Simulation summary

r2SCAN+D4 run on ThTe3 (space group P21/m) finished: crystal density = 7.06 g cm⁻³, ΔE vs. competing phases = -28 meV atom⁻¹; vs experiment: density 7.4 g/cm³ (monoclinic, pycnometric)
r2SCANh run on Ga16Sn7RuO40 (space group P1) finished: crystal density = 5.89 g cm⁻³
GGA-PBEsol run on IrPd2Al2Sb (space group P4/nmm) finished: crystal density = 9.87 g cm⁻³, ΔE vs. competing phases = 71 meV atom⁻¹, D(EF) = 0.27 per eV per atom
r²SCAN run on LiY2SbO6 (space group P21/c) finished: crystal density = 5.66 g cm⁻³, ΔE vs. competing phases = 27 meV atom⁻¹, cohesive energy of the solid = 5.83 eV per atom
r2SCAN+rVV10 run on C6H12P6O2N8Cl6 (space group P-1) finished: crystal density = 2.04 g cm⁻³, ΔE vs. competing phases = 159 meV atom⁻¹, cohesive energy of the solid = 4.19 eV per atom
r²SCAN run on A15 Ti3Ir finished: crystal density = 8.90 g cm⁻³, ΔE vs. competing phases = -29 meV atom⁻¹, cohesive energy of the solid = 5.91 eV per atom, D(EF) = 0.94 per eV per atom
r²SCAN run on Lu2BeO4 (space group Pnma) finished: crystal density = 8.36 g cm⁻³, ΔE vs. competing phases = 72 meV atom⁻¹, cohesive energy of the solid = 6.94 eV per atom
r²SCAN run on Nb31C32 (space group Pm-3m) finished: crystal density = 7.56 g cm⁻³, ΔE vs. competing phases = 60 meV atom⁻¹, cohesive energy of the solid = 7.59 eV per atom, D(EF) = 0.35 per eV per atom
r2SCAN0 run on PtSi15O32 (space group C2/m) finished: crystal density = 4.96 g cm⁻³, ΔE vs. competing phases = 217 meV atom⁻¹
r2SCAN+rVV10 run on CdInSbTe (space group Pmn21) finished: crystal density = 5.71 g cm⁻³, cohesive energy of the solid = 2.66 eV per atom
r²SCAN run on Sc2SbAs (space group R-3m) finished: crystal density = 5.20 g cm⁻³, ΔE vs. competing phases = 19 meV atom⁻¹, cohesive energy of the solid = 4.71 eV per atom, D(EF) = 0.15 per eV per atom
r²SCAN run on Nb2W4Ni6P11S2 (space group R3m), treated as non-magnetic finished: crystal density = 7.83 g cm⁻³, cohesive energy of the solid = 5.26 eV per atom, D(EF) = 0.372 per eV per atom
r²SCAN run on Lu3Hf2N4 (space group P-3m1) finished: crystal density = 12.39 g cm⁻³, ΔE vs. competing phases = 30 meV atom⁻¹, cohesive energy of the solid = 6.81 eV per atom, D(EF) = 0.25 per eV per atom
r²SCAN run on Zr5Ta4C5N4 (space group P-3m1), treated as non-magnetic finished: crystal density = 10.13 g cm⁻³, cohesive energy of the solid = 7.73 eV per atom, D(EF) = 0.339 per eV per atom
r2SCAN+rVV10 run on CdZnTeSe (space group R3m) finished: crystal density = 5.65 g cm⁻³, cohesive energy of the solid = 2.70 eV per atom
r²SCAN run on CsMg6Ti11Cd3ZnB30 (space group P31m) finished: crystal density = 4.05 g cm⁻³, ΔE vs. competing phases = 58 meV atom⁻¹, cohesive energy of the solid = 5.57 eV per atom, D(EF) = 0.18 per eV per atom
r2SCAN+U+rVV10 run on FeReO5 (space group C2/c) finished: crystal density = 5.07 g cm⁻³, ΔE vs. competing phases = 97 meV atom⁻¹
HSE06+D3 run on BaMg2Bi2 (space group R-3m) finished: crystal density = 6.19 g cm⁻³, ΔE vs. competing phases = 260 meV atom⁻¹; vs experiment: BaMg2Bi2 (Al2CaSi2 type, P-3m1): density 5.95 g/cm³ (X-ray density)
r²SCAN run on Zr2TiC3 (space group P-3m1) finished: crystal density = 6.09 g cm⁻³, ΔE vs. competing phases = 56 meV atom⁻¹, cohesive energy of the solid = 7.42 eV per atom, D(EF) = 0.13 per eV per atom
r²SCAN run on Al8P6Te3 (space group P3m1) finished: crystal density = 3.32 g cm⁻³, ΔE vs. competing phases = 108 meV atom⁻¹, cohesive energy of the solid = 3.88 eV per atom
r2SCAN+rVV10 run on Nd8Y4Mg4O20BrCl3 (space group P1) finished: crystal density = 5.93 g cm⁻³, ΔE vs. competing phases = 72 meV atom⁻¹
HSE run on ErCuO2 (space group P63/mmc) finished: crystal density = 7.32 g cm⁻³, ΔE vs. competing phases = -11 meV atom⁻¹
r²SCAN run on PaOTe (space group P4/nmm) finished: crystal density = 8.90 g cm⁻³, cohesive energy of the solid = 6.33 eV per atom, D(EF) = 0.355 per eV per atom
r²SCAN run on Ni3Cu6Ag2Au2Al6 (space group I4/mmm) finished: crystal density = 8.80 g cm⁻³, ΔE vs. competing phases = 29 meV atom⁻¹, cohesive energy of the solid = 4.09 eV per atom, D(EF) = 0.30 per eV per atom